Calculated properties

compound; case; functional; result
GaN(10-10), with one NH2 on each top Ga and one H on each top N; "reaction N-GaMe2* + NH3 → N-GaMe(NH2)* + CH4 (co-reactant's ligand exchange; following N-H* + GaMe3 → N-GaMe2* + CH4; the grafted Ga is bonded to one N and one NH2 of the surface), 0.99 nm² cell"; r2SCAN+rVV10; "Ga-N internuclear distance across the new bond in the optimized product structure 1.86 Å; H-N internuclear distance across the new bond in the optimized product structure 1.04 Å"
clean AlN(10-10); "reaction Ga(C2H5)3(g) → Ga(C2H5)2* + C2H5* (dissociative adsorption; Ga(C2H5)2 goes to the N atom and C2H5 to the Al atom) at two bonded surface atoms (bare Al and bare N), 1.23 nm² cell"; r2SCAN+rVV10; "Ga-N internuclear distance across the new bond in the optimized product structure 1.91 Å; C-Al internuclear distance across the new bond in the optimized product structure 2.02 Å"